First-principles data

PBEsol predicts that YAl₃Ga₂N₆ (space group P3m1) (-3.6% biaxial strain in the (0001) plane) has a perpendicular strain ε⊥ along the (0001) normal of 1.209 %.
PBEsol predicts that VAl (space group P6̄m2) (+3% biaxial strain in the (0001) plane) has a perpendicular strain ε⊥ along the (0001) normal of -1.276 %.
PBE predicts that Sc₂GaN₃ (space group P3̄m1) (-2.25% biaxial strain in the (0001) plane) has a perpendicular strain ε⊥ along the (0001) normal of 1.000 %.
rVV10 predicts that TaVSn2S6TeSe (space group P3m1) (+2.4% biaxial strain in the (0001) plane) has a perpendicular strain ε⊥ along the (0001) normal of -1.804 %.
r2SCAN predicts that Be₅Sc (space group P6/mmm) (-0.5% biaxial strain in the (0001) plane) has a perpendicular strain ε⊥ along the (0001) normal of 0.170 %.
PBEsol predicts that TaMoCo₆ (space group P6̄m2) (-2.25% biaxial strain in the (0001) plane) has a perpendicular strain ε⊥ along the (0001) normal of 1.409 %.
PBEsol predicts that CoNi₅O₆ (space group P3̄m1) (+1.2% biaxial strain in the (0001) plane) has a perpendicular strain ε⊥ along the (0001) normal of -1.553 %.
r2SCAN gives hexagonal close-packed Lu (+3% biaxial strain in the (0001) plane) a perpendicular strain ε⊥ along the (0001) normal of -1.197 %.
PBE+D3(BJ) predicts that TaWS3Se (space group P3m1) (-1% biaxial strain in the (0001) plane) has a perpendicular strain ε⊥ along the (0001) normal of 0.295 %.
PBEsol gives Co₂NiSi₆ (space group P3̄m1) (-1.5% biaxial strain in the (0001) plane) a perpendicular strain ε⊥ along the (0001) normal of 1.176 %.
PBEsol gives Ag₃AsSe₃ (space group R3c) (+0.5% biaxial strain in the (0001) plane) a perpendicular strain ε⊥ along the (0001) normal of -0.745 %.
PBE predicts that GaAl₂AsSb₂ (space group P3m1) (-1.5% biaxial strain in the (0001) plane) has a perpendicular strain ε⊥ along the (0001) normal of 0.737 %.
r²SCAN+D3(BJ) predicts that In2SeS (space group P-6m2) (+2% biaxial strain in the (0001) plane) has a perpendicular strain ε⊥ along the (0001) normal of -1.458 %.
PBE gives LaNdO₃ (space group P3m1) (-1% biaxial strain in the (0001) plane) a perpendicular strain ε⊥ along the (0001) normal of 1.128 %.
PBE gives Nb₄C₂PS (space group P6̄m2) (-1.2% biaxial strain in the (0001) plane) a perpendicular strain ε⊥ along the (0001) normal of 1.194 %.
PBE predicts that TiPdGe (space group P6̄2m) (-1% biaxial strain in the (0001) plane) has a perpendicular strain ε⊥ along the (0001) normal of 1.306 %.
PBE gives Ti₂Mo₅CrN₈ (space group P3m1) (+3% biaxial strain in the (0001) plane) a perpendicular strain ε⊥ along the (0001) normal of -1.619 %.
r2SCAN gives Pb₂Ge₅Si₅ (space group P3m1) (+0.8% biaxial strain in the (0001) plane) a perpendicular strain ε⊥ along the (0001) normal of -0.344 %.
PBE predicts that Hg3Zn5S8 (space group P3m1) (+3% biaxial strain in the (0001) plane) has a perpendicular strain ε⊥ along the (0001) normal of -1.953 %.
PBE+D3(BJ) predicts that WMoS₂Te₂ (space group P3m1) (+4.5% biaxial strain in the (0001) plane) has a perpendicular strain ε⊥ along the (0001) normal of -1.641 %.
PBE predicts that TaNb₃C₂N₂ (space group R3̄m) (-1.6% biaxial strain in the (0001) plane) has a perpendicular strain ε⊥ along the (0001) normal of 1.483 %.
PBEsol predicts that Sc₂GaAlO₆ (space group P6̄m2) (-2.4% biaxial strain in the (0001) plane) has a perpendicular strain ε⊥ along the (0001) normal of 2.300 %.
PBE predicts that In₃GaO₆ (space group R3) (+2.4% biaxial strain in the (0001) plane) has a perpendicular strain ε⊥ along the (0001) normal of -2.087 %.
PBE+D3(BJ) gives Sb₂Te₃ (space group R3̄m) (-3% biaxial strain in the (0001) plane) a perpendicular strain ε⊥ along the (0001) normal of 3.220 %.